crystal & symmetry & method & remark & calculated absorption edge offset above E$_{g}$ [eV] & photon energy at which the direct absorption coefficient reaches 10 μm⁻¹ [eV] & α at 589 nm (direct transitions only) [per μm] & ideal solar cell efficiency for a 0.5 μm thick absorber with direct absorption only [%] \\
\hline
KUI6 & C2/m & r2SCAN+rVV10 shifted to the HSE06 gap & - & 0.12 & 2.05 & 11 & 24.8 \\
Ac$_{4}$N$_{2}$Se$_{2}$S & C2/m, monoclinic & r2SCAN+rVV10 shifted to the HSE06 gap & - & 0.61 & 3.44 & 0.34 & 13.7 \\
Rb$_{2}$ReI$_{4}$Br$_{2}$ & C2/m, monoclinic & r2SCAN+rVV10 shifted to the HSE06 gap & - & 0.25 & 2.60 & 0.00 & 11.8 \\
monoclinic DyLa2Cs3Te6 & C2/m, monoclinic & r2SCAN+rVV10 shifted to the HSE06 gap & 4f levels left out & 0.59 & 2.81 & 0.00 & 6.8 \\
YTeF & P4/nmm & r2SCAN shifted to the HSE06 gap & - & 0.04 & 3.02 & 6.1 & 27.4 \\
Ba$_{2}$PoF$_{2}$ & I4/mmm, tetragonal & r2SCAN shifted to the HSE06 gap+SOC & - & 0.21 & 3.27 & 0.00 & 13.6 \\
RbK2Sn2Br7 & Imm2 & r2SCAN+rVV10 shifted to the HSE06 gap & - & 0.00 & 2.63 & 0.00 & 16.2 \\
RbInUBr$_{6}$ & P-31c, trigonal & r2SCAN+U shifted to the HSE06 gap & - & 0.04 & 4.06 & 0.00 & 7.2 \\
RbGe$_{2}$SiP$_{3}$ & Pmc2$_{1}$, orthorhombic & r2SCAN+rVV10 shifted to the HSE06 gap & - & 0.67 & 2.79 & 0.82 & 12.6 \\
K$_{2}$Y$_{2}$PuS$_{6}$ & C2/m, monoclinic & r2SCAN+rVV10 shifted to the HSE06 gap & - & 0.18 & 3.49 & 0.00 & 15.2 \\
EuHgSnS$_{4}$ & Ama2, orthorhombic & r2SCAN+rVV10 shifted to the HSE06 gap & - & 0.06 & 1.76 & 16 & 28.7 \\
LiAgPu$_{2}$S$_{4}$ & P2/m, monoclinic & r2SCAN shifted to the HSE06 gap & - & 0.62 & 2.53 & 0.00 & 11.3 \\